Computed values

[r2SCAN meta-GGA] a-InGaZnO₄ at a low density of 5.24 g/cm³, Ga atom (with a share of the trapped electrons; neighbours O at 1.90, 1.91 and 2.06 Å; nearest metal Zn at 2.50 Å; 1.68 Å from the defect) at an O vacancy (charge 0; the missing O was bonded to 2 Ga and 1 Zn; nearest metals Zn at 1.4 Å, Ga at 1.7 Å, Ga at 2.8 Å, Ga at 3.6 Å and In at 3.7 Å) (remark: not checked against measurements; a learned potential made the glass; with the core hole its sign may differ): initial-state contribution to the Ga 1s binding energy shift from the average over Ga atoms in the defect-free film = 0.12 eV, initial-state Ga 1s core-level binding energy shift relative to the same atom in the defect-free structure = 0.26 eV